Simulation summary

- YBr in P-3m1, sheet, 2 layers: r2SCAN+D3(BJ) cleavage energy 0.24 J/m2
- Be2PI in R3m, rhombohedral, sheet, 3 layers: DFT-HSE06 (remark: doubtful) ionization energy 5.66 eV